- FePt6Hg intermetallic (space group P4/mmm): rSCAN net magnetic moment μ 0.61 Bohr magnetons per atom